{"formula": "gas-phase reaction HfCp2Cl2 + HOSiH2OSiH2OH → Hf(OSiH2OSiH2OH)CpCl2 + CpH", "case": "second reactant: a molecular model of a pair of neighbouring silanols; surface modeled: silica", "xc": "ωB97X-D3(BJ)", "remark": "the new group bends back onto the metal, which a surface may not allow", "interatomic distance R(Hf-O) of the newly created bond in the first product [Å]": 1.97, "MBO of the newly formed Hf–O bond in product 1": 0.94, "net atomic charge of Hf in the first product by Hirshfeld partitioning [e]": 0.62}
{"formula": "third transition state of the Hf-O bond rupture mechanism in the wet etching of HfO2 by aqueous HF2⁻ (cluster model Hf(OH)3-OHf(OH)3)", "case": "3 further explicit waters, etchant at 1 mol/L, a path on which the metal first binds the new group; at this point: Hf-O breaks", "xc": "B3LYP-D4/C-PCM", "Hf–O(leaving group) distance [Å]": 3.124, "magnitude of the imaginary frequency ν‡ [cm^-1]": 91}
{"formula": "second TS in the Hf-O bond-breaking reaction of the HfO2 model cluster Hf(OH)3-OHf(OH)3 with HF2⁻(aq)", "case": "4 further explicit waters, etchant at 1 mol/L, a path on which the metal first binds the new group; at this point: Hf-F forms", "xc": "B3LYP-D4/C-PCM", "Hf–O(leaving group) distance [Å]": 2.204, "magnitude of the imaginary frequency ν‡ [cm^-1]": 100, "d(Hf–F) of the forming bond [Å]": 2.928, "angle between the forming bond and the leaving-group bond [degrees]": 58}